DFT-r2SCAN gives the substitutionally Bi-doped Σ5 (210)[001] symmetric tilt GB in fcc Cu (one Bi atom per 0.14 nm² of boundary, pulled along its normal at 0 K with the lateral lattice held, 30-site bicrystal 3.6 Å across at its narrowest with boundaries 12 Å apart) a mean lateral stress (at the highest normal stress, tension positive) of 6.9 GPa and a shear stress on the boundary plane (at the highest normal stress) of 0.0 GPa.

DFT-r2SCAN predicts that interstitial P at the Σ7 (321)[-111] symmetric tilt grain boundary in bcc W (one P atom per 0.38 nm² of boundary, pulled along its normal at 0 K with the lateral lattice held, 60-site bicrystal 5.5 Å across at its narrowest with boundaries 13 Å apart) has a mean lateral stress (at the highest normal stress, tension positive) of 16.8 GPa and a shear stress on the boundary plane (at the highest normal stress) of 0.0 GPa.

DFT-r2SCAN gives a perfect crystal of bcc Mo (pulled normal to (111) at 0 K with the lateral lattice held and no shear, in its smallest cell, which allows no slip) a mean lateral stress (at the highest normal stress, tension positive) of 30.7 GPa.